Calculated properties

[r2SCAN+rVV10] orthorhombic Cs2Mg3Te4 (space group Ibam, No. 72): theoretical E_P at the smallest direct gap = 0.00 eV
[r2SCAN+U] monoclinic Ca3Mo2O7 (space group Cc, No. 9): theoretical E_P at the smallest direct gap = 0.00 eV, theoretical blueshift of the optical absorption onset from the electronic band gap = 0.16 eV, Δn at 589 nm = 1.774, index of refraction n for 589 nm light = 1.63
[r2SCAN meta-GGA] tetragonal BeS4Zn3 (space group I-42m, No. 121): theoretical E_P at the smallest direct gap = 7.50 eV
[r2SCAN+U] cubic CaMo2O4 (space group Fd-3m, No. 227): theoretical E_P at the smallest direct gap = 0.00 eV, theoretical blueshift of the optical absorption onset from the electronic band gap = 0.64 eV, Δn at 589 nm = 0.002, index of refraction n for 589 nm light = 2.17
[r2SCAN+U] wolframite-type manganese molybdate (space group P2/c, No. 13), gap: HSE06, wavelength: 365, thickness: 500: theoretical E_P at the smallest direct gap = 0.13 eV
[r2SCAN meta-GGA] Hg2P3Cl (space group C2/c), gap: own, wavelength: 1550, thickness: 500: theoretical E_P at the smallest direct gap = 0.68 eV
[r2SCAN meta-GGA] Ca2AlNbO6 (space group P21/c): theoretical E_P at the smallest direct gap = 0.00 eV
[r2SCAN meta-GGA] cubic O7Pt2Y2 (space group Fd-3m, No. 227), gap: HSE06, wavelength: 275, thickness: 500: theoretical E_P at the smallest direct gap = 0.02 eV
[r2SCAN meta-GGA] tetragonal MgN2Zr (space group I41/amd, No. 141): theoretical E_P at the smallest direct gap = 0.00 eV
[r2SCAN meta-GGA] orthorhombic AsBiCa2O6 (space group Cmc21, No. 36): theoretical E_P at the smallest direct gap = 0.02 eV
[r2SCAN meta-GGA] BaSrLuBiO6 (space group Pc), gap: HSE06, wavelength: 302, thickness: 500: theoretical E_P at the smallest direct gap = 1.74 eV
[r2SCAN meta-GGA] olivine-type Mg2Se4Sn, gap: HSE06, wavelength: 532, thickness: 500: theoretical E_P at the smallest direct gap = 4.40 eV